r2SCAN+rVV10 gives Au2GeS3 (Cmc21) an upper bound on the ideal switching field of 43.9 MV/cm.
GW (G0W0@r2SCAN) gives CuGeON (Pmc21) a computed band-gap energy of 2.54 eV.
r2SCAN+rVV10 with HSE06 band edges gives a S monovacancy in AlPS4 (P-42c, #112) a transition level ε(+1/0) measured from the VBM of 0.66 eV and a transition level ε(0/−2) measured down from the CBM of 0.97 eV.
r²SCAN predicts that Ca8Zn2Ga (Cm, #8) has a main component Vzz of the EFG tensor at Zn of -1.28 ×10²¹ V/m², a zinc electric field gradient (EFG) asymmetry parameter of 0.76, an absolute value of eQV_zz/h at the zinc nucleus of 3.78 MHz, a highest ν_NQR(Zn) of 1.04 MHz, a main component Vzz of the EFG tensor at Ga of 6.95 ×10²¹ V/m² and a gallium electric field gradient (EFG) asymmetry parameter of 0.12.
HSE06 with spin–orbit coupling predicts that monoclinic Ag3VO4 has an intrinsic thermopower along the second most conductive direction at 900 K of -639 uV/K and an undoped Seebeck coefficient along the third-best conducting direction at 900 K of -125 uV/K.
HSE06 with spin–orbit coupling predicts that hexagonal GeSb2Te4 has a Seebeck coefficient Sa of the undoped material at 600 K of 37 uV/K and a Seebeck coefficient Sa of the undoped material at 900 K of 22 uV/K.
HSE gives a Se monovacancy in roterbärite (BiCuPdSe3) (site at 0.23 0.13 0.91, multiplicity 4, Wyckoff letter a) (remark: further charges may be stable) a transition level ε(+2/0) measured from the VBM of 0.28 eV and a transition level ε(+2/0) measured down from the CBM of 0.72 eV.
r2SCAN with spin–orbit coupling predicts that Ti3Fe4P4 (Immm) has an orbital moment μL of Fe for b-axis magnetisation of 0.034 μ_B and a m_orb(Fe) for M ∥ [4 0 −3] of 0.030 μ_B.
r²SCAN predicts that Sr2AuZn (P21/m, #11) has a main component Vzz of the EFG tensor at Au of 14.3 ×10²¹ V/m², a gold electric field gradient (EFG) asymmetry parameter of 0.98, an absolute value of eQV_zz/h at the gold nucleus of 189 MHz and a highest ν_NQR(Au) of 108 MHz.
r²SCAN predicts that K2NiF4-type Cs2AgF4 (I4/mmm, #139) has a Curie temperature of 66 K. Experimentally, Cs2AgF4 (layered perovskite) has a Curie temperature of 13.95 K (magnetic susceptibility).
r²SCAN predicts that AgAu2Cd4 (R-3m, #166) has a main component Vzz of the EFG tensor at Ag of -0.46 ×10²¹ V/m², a main component Vzz of the EFG tensor at Au of 0.69 ×10²¹ V/m², a gold electric field gradient (EFG) asymmetry parameter of 0.00, an absolute value of eQV_zz/h at the gold nucleus of 9.16 MHz and a highest ν_NQR(Au) of 4.58 MHz.
r²SCAN predicts that Ni3AuN (Pm-3m) has a CIE 1976 a* coordinate of -2.
HSE06 with spin–orbit coupling gives free holes in WMo2Se6 (P3m1, #156) a (S²σ/τ)_max at T = 300 K of 3.6 ×10¹⁰ W/(m K² s), a (S²σ/τ)_max at T = 600 K of 11 ×10¹⁰ W/(m K² s) and a (S²σ/τ)_max at T = 900 K of 23 ×10¹⁰ W/(m K² s).
r2SCAN with spin–orbit coupling gives VPd6Ga (P4/mmm, #123) a m_orb(V) for M ∥ c of 0.012 μ_B and a V orbital moment for magnetization along the a axis of 0.012 μ_B.
r²SCAN gives Mg4RhIrSn2 (P-6m2, #187) a main component Vzz of the EFG tensor at Ir of -4.96 ×10²¹ V/m², an iridium electric field gradient (EFG) asymmetry parameter of 0.00, an absolute value of eQV_zz/h at the iridium nucleus of 97.9 MHz and a highest ν_NQR(Ir) of 48.9 MHz.
r2SCAN with HSE06's shift predicts that amorphous As15Se61Te24 has a computed optical gap E_opt from Tauc extrapolation of 1.205 eV.
r²SCAN predicts that Na4Rh3IrS8 (R-3m, #166) has a main component Vzz of the EFG tensor at Ir of 9.57 ×10²¹ V/m², an iridium electric field gradient (EFG) asymmetry parameter of 0.00, an absolute value of eQV_zz/h at the iridium nucleus of 189 MHz and a highest ν_NQR(Ir) of 94.4 MHz.
HSE06 with spin–orbit coupling predicts that an InAlP (In content 43.75%)/GaAs heterostructure on a (001) GaAs substrate has a barrier height for electrons going from the first layer to the second layer of -0.150 eV.
r²SCAN gives K3VO(CO3)(O2)2 (Cm, #8) (calculated at 300 K) a heat-capacity-weighted anharmonic phonon linewidth as a percentage of frequency of 4.8.
r2SCAN+rVV10 predicts that IrMoSe4 (P1, #1) has an elastic stiffness C44 of 21.6 GPa, an elastic stiffness C55 of 56.7 GPa, an elastic stiffness C66 of 9.7 GPa, an elastic stiffness C14 of 8.6 GPa, an elastic stiffness C15 of -0.3 GPa and an elastic stiffness C16 of 0.4 GPa.
r2SCAN+rVV10 predicts that the 189Os Mössbauer effect in KTl2OsBr8 (P2/m, #10) has a quadrupolar coupling constant at the Os nucleus of -13.08 mm/s, a main component Vzz of the EFG tensor at Os of -18.4 ×10²¹ V/m² and an osmium electric field gradient (EFG) asymmetry parameter of 0.08.
r2SCAN with spin–orbit coupling gives ScVFe2 (P4/mmm) a magnetocrystalline anisotropy constant of -0.21 MJ/m³ and a magneto-crystalline anisotropy energy E_MCA of -0.025 meV per magnetic atom.
r²SCAN predicts that Sc3Au4In (P4/mmm) has a main component Vzz of the EFG tensor at Au of -1.26 ×10²¹ V/m², a gold electric field gradient (EFG) asymmetry parameter of 0.85, an absolute value of eQV_zz/h at the gold nucleus of 16.7 MHz and a highest ν_NQR(Au) of 9.31 MHz.
r2SCAN+rVV10 predicts that Mg2CdSb2 (P3m1, #156) has a main component Vzz of the EFG tensor at Cd of 0.23 ×10²¹ V/m² and a cadmium electric field gradient (EFG) asymmetry parameter of 0.00.